DFT results

MFM capacitor at V = 0 (film: Pca21 Hf0.5Zr0.5O2 (001), both electrodes: TiN (111) with N termination), 8 cation planes thick, ordered alloy, rock-salt TiN strained to fit the film, abrupt single-domain model, polarization counted from cubic fluorite, with 1 O added for each outermost cation at its top interface, polarized away from the top interface
functional: PBEsol on r²SCAN+rVV10 geometries
remark: the same calculation in HSE06 missed its lab check; an electrode reconstructed; sensitive to spin
n-type SBH (polarization away from the interface): 3.37 eV
electron Schottky barrier height with polarization pointing toward the interface: 3.93 eV
Schottky barrier for holes ΦBp (P away from the contact): 0.69 eV
p-type Schottky barrier with polarisation pointing towards the interface: 0.13 eV